{"compound": "amorphous In-Zn oxide (In:Zn = 5:1)", "system": "Zn atom (bonded to 4 O at 1.89 to 2.12 Å), defect-free, quenched sample 5", "method": "r²SCAN with semicore states", "remark": "such values missed their lab check; a learned potential made the glass; the sign means little, as η is near 1", "QCC C_Q for Zn-67 [MHz]": -16.0}